When an O atom (bonded to 2 In and 1 Ga; 2.69 Å from the defect) at an O vacancy with one H 4.0 Å away (charge -1; as H on metal; the missing O was bonded to 1 In, 1 Ga and 1 Zn; the metals nearest to the vacant site are Ga at 1.4 Å, In at 1.7 Å, Zn at 2.2 Å, Zn at 3.3 Å and In at 3.5 Å) in a-InGaZnO4 is calculated with DFT-r2SCAN (remark: not checked against measurements; a learned potential made the glass; metals trap two of the electrons, and in HSE06 such forms are almost never as stable as charge +1; without the cell's charged background, about 0.2 eV higher per unit of positive charge; with the core hole its sign may differ), the initial-state O 1s binding-energy shift (relative to its element's mean in the defect-free film) is -0.02 eV and the initial-state O 1s binding-energy shift (relative to the same atom without the defect) is 0.13 eV. When an O atom (bonded to 3 Ga; 3.45 Å from the defect) at interstitial H (charge +1; as a hydroxyl; nearest metals Ga at 2.3 Å, Zn at 2.4 Å, Zn at 2.4 Å, Ga at 2.7 Å and Ga at 3.0 Å) in amorphous In-Ga-Zn oxide (In:Ga:Zn = 1:4:1) is calculated with DFT-r2SCAN (remark: not checked against measurements; a learned potential made the glass; without the cell's charged background, about 0.2 eV higher per unit of positive charge; with the core hole its sign may differ), the initial-state O 1s binding-energy shift (relative to its element's mean in the defect-free film) is 0.55 eV and the initial-state O 1s binding-energy shift (relative to the same atom without the defect) is 0.03 eV.